Calculated properties

Within LDA, Sn₄S₃Se₅ (P3m1) (remark: doubtful) is found to have a density of electronic states g(E) within roughly 0.4 eV on either side of the Fermi level of 0.409 states/eV per atom.